## ClHIPu (space group R3m)
HSE06 hybrid DFT results
theoretical band gap: 2.98 eV

## Tl2UF8 (space group I4/mmm)
HSE06 hybrid DFT results
theoretical band gap: 2.76 eV

## C20H14O2 (space group P-1)
HSE06 hybrid DFT results
theoretical band gap: 3.58 eV

## Bi2CrTi4 (space group I4/mcm)
r2SCAN meta-GGA results
theoretical band gap: 0.00 eV